First-principles data

A surface Ru atom (bonded to 9 Ru, and to F of the adsorbate; 1.2 Å below the adsorbate-free surface's top heavy atom; one of 2 alike) beside intact adsorbed TiF4 on Ru(0001) with a quarter monolayer of atomic oxygen adsorbed at hcp hollows in a (2×2) arrangement (coverage = 0.99/nm2) was studied in r²SCAN ΔSCF on r²SCAN+rVV10 geometries (remark: its lab check passed, but had no case like this; a bond of the surface opens), where its binding energy of the Ru 3d5/2 photoemission line (zero at the Fermi level, calibrated using one measured line) equals 279.77 eV, its Ru 3d5/2 binding energy shift relative to the substrate peak equals -0.22 eV, its initial-state contribution to the Ru 3d5/2 core-level shift relative to the substrate peak equals -0.16 eV and its final-state contribution to the Ru 3d5/2 core-level shift relative to the substrate peak equals -0.06 eV.